Simulation summary

We ran AM05 on a neutral Mo vacancy in HfMoCr4 [F-43m] (24-atom cell, from the pure elements) (remark: doubtful: it includes the strain energy of another functional's geometry) and found that its defect formation enthalpy ΔHf is 4.56 eV.
When V(Ru)^0 in TaRuCo2 [I4/mmm] (32-atom cell, from the pure elements) is calculated with PET-OMat-S (machine-learned potential), the defect formation enthalpy ΔHf is 1.99 eV.
When a neutral Ga-on-In antisite (site 3 of 3) in In3Ga5Sb8 [Pmm2] (32-atom cell, from the pure elements) is calculated with SCAN (remark: doubtful: it includes the strain energy of another functional's geometry), the defect formation enthalpy ΔHf is 0.02 eV.
We ran PET-OMAD-S (machine-learned potential) on V(Sr)^0 in Sr2Ag5Ga3 [P-4m2] (30-atom cell, from the pure elements) and found that its defect formation enthalpy ΔHf is 2.92 eV.